DFT results

According to GGA-PBEsol, ordered GeS0.5Se0.5 (space group P4/mmm) (remark: without LO-TO splitting) has an ω_max(Γ) of 125 cm^-1.
At the GGA-PBEsol level, NiCoRu (space group P2_1/m) shows an average volume per atom of 11.4 Å3/atom.
According to mBJ, ordered ZnS0.5Se0.5 (space group P3m1) ((0001)-plane biaxial strain: -1%) has an electron effective mass m* of 0.24 mₑ.
At the GGA-PBE level, Sn3STe2 (space group I4/mmm) shows an average volume per atom of 30.2 Å3/atom.
According to LDA, ordered W0.5Mo0.5N (space group P3m1) has a N(EF) of 0.337 states/eV per atom.
According to GGA-PBE, AgCo (space group R-3m) (at 9 GPa) has a net magnetic moment μ of 0.84 Bohr magnetons per atom.
At the LDA level, a sheet of MoS2 (+2% uniaxial strain along a shortest lattice vector, other dimensions held) shows an ionization potential of 6.08 eV.
According to GGA-PBE, Pt6FeC3 (space group Cm) has an average volume per atom of 13.3 Å3/atom.
According to PET-OMAD-S (machine-learned potential), MoNb (space group Cmmm) has a lowest optical-branch frequency at the BZ center (negative for an imaginary mode) of 175.4 cm^-1.
According to GGA-PBEsol, AlGaTe3 (space group Cm) has a calculated density of 5.644 g/cc, a mean NN distance of 2.670 Å, a lattice parameter a of 17.29 Å, a lattice parameter b of 4.153 Å, a cell parameter along the c axis of 8.075 Å and a conventional unit cell angle β of 103.3 °.
At the SevenNet-0 (machine-learned potential) level, AlIn2Sc2N5 (space group Imm2) ([100], [010] shear strain component = +6.75%) shows a strain-induced change in total energy of 18.11 meV/atom and a shearing stress of 7.427 GPa.
At the GGA-PBE level, VCrO3 (space group R3c) shows an average volume per atom of 9.9 Å3/atom.